Computed values

PmPo (Fm-3m) | PBEsol+SOC (remark: 4f levels left out) | calculated electronic band gap 0.00 eV
Zr3Pt4Sb4 (I-42m) | HSE06 | calculated electronic band gap 1.42 eV
SnSi5 (P2/c), in the GeSi5 lattice | PBEsol | calculated electronic band gap 0.00 eV
Zn3InAlS6 (R3), in the Zn3InAlSe6 lattice | evGW0@PBEsol | calculated electronic band gap 2.89 eV
In2AlAs3 (Cmcm) | HSE06 | calculated electronic band gap 0.00 eV
Pd2Sn3 (P63/mmc), -4.5% biaxial strain in the (10-10) plane | BLYP | calculated electronic band gap 0.00 eV
L12 VPd3, under biaxial strain of -0.5% in the (001) plane | r²SCAN | calculated electronic band gap 0.00 eV
Ag2CuAsTe4 (I-4), in the Ag2CuPTe4 lattice | EV93 | calculated electronic band gap 0.00 eV
Co3Pd (Pmmn) | r²SCAN | calculated electronic band gap 0.00 eV
C7H6N4Te3 (P-1) | HSE12s | calculated electronic band gap 1.74 eV
Ag3AuO6 (P1) | HSE12 | calculated electronic band gap 2.16 eV
LiNaTa2S6 (Amm2) | r²SCAN | calculated electronic band gap 1.67 eV
AlBAs2 (Cm) | r²SCAN | calculated electronic band gap 0.73 eV
Al4PSb3 (R3m) | PBEsol0 | calculated electronic band gap 1.52 eV
Y2O3 (Pbca) | rev-vdW-DF2 | calculated electronic band gap 4.54 eV [observed: Y2O3 (Ia-3): band gap 5.6 eV (approximate)]
Ca3Fe2PbO9 (P-3m1), in the Ba3Fe2PbO9 lattice | r²SCAN | calculated electronic band gap 0.00 eV